monoclinic CaGe4O9 [C2, #5], (010) in-plane biaxial strain of +1%, no out-of-plane cell relaxation / DFT (r2SCAN) / strain energy: 2.371 meV per atom / ⟨σ_∥⟩ (tension positive): 3.069 GPa
monoclinic NaY2AgSe4 [P2/m, #10], uniaxial strain ε = -3% along [010] / SevenNet-l3i5 (machine-learned potential) / strain energy: 5.098 meV per atom / uniaxial stress σ (positive in tension): -2.170 GPa